Calculated properties

rutile TiO2 [P42/mnm, #136], Pd-for-Ti substitution (Pd_{Ti}), charge +2, spin 1, about Cs symmetry, nucleus: Ti with 6 O at 1.82 to 2.18 Å, 2.18 Å from the atom with the most spin, mean of 2 alike; PBEsol on HSE06 geometries (remark: hardly checked against measurements for such a metal; a lower, rearranged state exists); ⁴⁷Ti Fermi contact term a_iso: 0.76 MHz; axial component of the ⁴⁷Ti hyperfine tensor, (A∥ − a_iso)/2: -0.03 MHz
tetragonal SrTiO3, Ag-for-Ti substitution (Ag_{Ti}), charge -2, spin 1/2, about Ci symmetry, nucleus: Ti with 6 O at 1.84 to 2.01 Å, 3.89 Å from the atom with the most spin, mean of 2 alike; DD-PBE0 on HSE06 geometries (remark: hardly checked against measurements for such a metal; some of the distortion may be the host's own); ⁴⁷Ti Fermi contact term a_iso: -9.71 MHz; axial component of the ⁴⁷Ti hyperfine tensor, (A∥ − a_iso)/2: -1.68 MHz